First-principles data

reaction Mo(N(CH3)2)2* + O* → Mo(CH3NCH2)(N(CH3)2)* + OH* on Mo(110); harmonic transition-state theory on optB88-vdW//rev-vdW-DF2 (remark: the same calculation in rev-vdW-DF2 missed its lab check on barriers); base-10 logarithm of the per-site forward rate constant in s⁻¹ at 200 °C and unit coverages -3.4; base-10 logarithm of the per-site forward rate constant in s⁻¹ at 300 °C and unit coverages -0.6; base-10 logarithm of the per-site forward rate constant in s⁻¹ at 400 °C and unit coverages 1.3; log10 kb (s⁻¹ per site, unit coverages) at 300 °C 3.4
reaction cyclo[C(C(C)(CH2))CCC(CH2)CHCH]* → cyclo[C(CH2)CCCCHCH]* + CH2CC* on Ru(10-15); harmonic transition-state theory on RPBE//rev-vdW-DF2; log10(kf/s⁻¹) at 200 °C -0.6; log10(kf/s⁻¹) at 300 °C 1.8; log10(kf/s⁻¹) at 400 °C 3.6; log10 kb (s⁻¹ per site, unit coverages) at 300 °C 3.5
the reaction HCO* → CH* + O* on Ir(111); harmonic transition-state theory on RPBE//rev-vdW-DF2; log10(kf/s⁻¹) at 200 °C -3.2; log10(kf/s⁻¹) at 300 °C -0.4; log10(kf/s⁻¹) at 400 °C 1.6; log10 kb (s⁻¹ per site, unit coverages) at 300 °C -1.4
CCHCHCHCCH2CH2CO + O → CCHCHCHCCHCH2CO + OH reaction with all species adsorbed on Rh(211); harmonic transition-state theory on rev-vdW-DF2 (remark: this method missed its lab check on barriers); base-10 logarithm of the per-site forward rate constant in s⁻¹ at 200 °C and unit coverages 0.5; base-10 logarithm of the per-site forward rate constant in s⁻¹ at 300 °C and unit coverages 2.5; base-10 logarithm of the per-site forward rate constant in s⁻¹ at 400 °C and unit coverages 3.9; log10 kb (s⁻¹ per site, unit coverages) at 300 °C -1.8